DFT results

Co2HfSi2 (space group I4/mmm) (at 16 GPa) was studied in LDA (VWN), where its theoretical band gap equals 0.00 eV.

Within PBEsol, SrZrFe4 (space group F-43m) (spins ferromagnetic) is found to have a magnetization M of 1.16 μB per atom.